monoclinic HfO2, Vac(O)–Vac(Hf) center, charge -3, spin 1/2, on the O site with 3 Hf at a mean 2.08 Å, about C1 symmetry, nucleus: Hf with 6 O at 2.03 to 2.23 Å, with the most spin | r²SCAN on HSE06 geometries (remark: hardly checked against measurements for such a metal; the orbital term is left out, and may be large; the isotropic part lacks core polarization) | isotropic hyperfine coupling constant of ¹⁷⁷Hf: 262 MHz | ¹⁷⁷Hf dipolar HFC A_dip (A∥ = A_iso + 2A_dip): 13.9 MHz